{"formula": "PbSnSTe", "sg": "R3m, no. 160", "case": "(11-20) in-plane biaxial strain of +2.4%", "xc": "GGA-PBE", "energy relative to the unstrained cell [meV/atom]": 5.297, "mean in-plane stress, positive in tension [GPa]": 1.257}